hexagonal HfMgSe3 (P6322), (0001) facet; r²SCAN (remark: may be polar); surface formation energy 2.0 J/m²
trigonal HfCoN2 (P3m1), (01-12) facet; r²SCAN; surface formation energy 1.6 J/m²
Pr2PdSn6 (Cmmm), (151) surface; r²SCAN; surface formation energy 0.8 J/m²
triclinic InZn7Mg6Te7Se7 (P1), (001) facet; r²SCAN (remark: may be polar); surface formation energy 0.5 J/m²
tetragonal Fe2Mn4V5 (I4/mmm), (118) facet; r²SCAN; surface formation energy 2.6 J/m²
tetragonal Co2Fe3B3 (I-42m), (110) facet; r²SCAN; surface formation energy 2.6 J/m²
KNa11Rh6F36 (P321), (11-20) surface; r²SCAN; surface formation energy 0.3 J/m²
orthorhombic OsRu2Zr3B3 (Amm2), (010) facet; r²SCAN; surface formation energy 2.9 J/m²